{"compound": "monoclinic NiP₂O₆", "space_group": "C2/c", "system": "(110)-oriented surface, outermost layer Ni, subsurface a half layer of Ni and O", "method": "r²SCAN+U", "calculated gap at face [eV]": 1.98}